- coesite (SiO2), Re(Si) center (site 2 of 2), 1 out of 8: PBEsol (remark: doubtful: the cell isn't fully relaxed) net spin magnetisation per cell 1 μB, maximum atom-resolved spin moment 0.478 μB
- C2 N6 Ti7 V1 [P1, no. 1], neutral v(Ti) center (site 7 of 7), 32-atom cell, μi = μi(pure element): HSE06 (remark: doubtful: it includes the strain energy of another functional's geometry) formation energy E_f 5.24 eV